formula & space group & functional & remark & result \\
\hline
V$_{2}$CoS$_{6}$ & C2/m & rev-vdW-DF2 & - & net magnetic moment μ 0.10 μ_B/atom \\
Ag$_{3}$Ru$_{3}$MoW & Amm2 & PET-OMAD-S (machine-learned potential) & - & atomic volume 15.0 Å³ per atom \\
Cs3H2F & Immm & PBEsol+D3(BJ) & doubtful & orientationally averaged effective hole mass (harmonic average) 0.952 m_e \\
Cd$_{3}$BeTe$_{4}$ & Amm2 & DFT (PBEsol) & - & formation enthalpy -0.32 eV atom⁻¹ \\